{"formula": "Be₂Al₂Si₂P₅N", "sg": "P1", "case": "-2.4% [100] uniaxial strain", "xc": "r2SCAN", "lowest optical phonon at the zone centre (negative if imaginary) [cm⁻¹]": 130.7}